With DFT (r2SCAN), we obtain for the (010) face of Mo$_2$CoS$_4$ [C2/m] (thickness t = 8.0 Å) an average DOS within approximately ±0.2 eV of the Fermi level of 0.436 states/eV per atom.
Calculations on the (11-20) face of NbSi$_2$C$_3$ [P3m1] (thickness t = 4.7 Å) with DFT (r2SCAN) yield an average DOS within approximately ±0.2 eV of the Fermi level of 0.215 states/eV per atom.
Calculations on the (10-10) face of MoIr [R-3m] (thickness t = 5.5 Å) with DFT-PBEsol yield an average DOS within approximately ±0.2 eV of the Fermi level of 1.117 states/eV per atom.
With DFT-PBE, we obtain for delta′-NbN [P63/mmc] an average DOS within approximately ±0.2 eV of the Fermi level of 0.205 states/eV per atom and an average electron speed at the Fermi level of 4.502 10⁵ m/s.
With DFT-PBEsol, we obtain for the (010) face of TaWN$_2$ [Cm] (thickness t = 7.6 Å) an average DOS within approximately ±0.2 eV of the Fermi level of 0.363 states/eV per atom.
With DFT-PBEsol, we obtain for the (10-11) face of GeSb$_2$Te$_4$ [R-3m] (thickness t = 11.0 Å) an average DOS within approximately ±0.2 eV of the Fermi level of 0.492 states/eV per atom.
Calculations on Ta$_3$Ti [Cmmm] with revPBE yield an average DOS within approximately ±0.2 eV of the Fermi level of 1.660 states/eV per atom and an average electron speed at the Fermi level of 3.318 10⁵ m/s.
With DFT-PBE, we obtain for a slab model of the (11-20) surface of CoNiGeSi$_3$ (≈8-Å-thick layer) an average DOS within approximately ±0.2 eV of the Fermi level of 0.438 states/eV per atom.